DFT results

1. LiAs₂F₇ in Imm2, No. 44: r2SCAN+rVV10 net spin moment 0.00 μ_B/atom
2. U2PtSi3 in Pmm2: r2SCAN net spin moment 0.00 μ_B/atom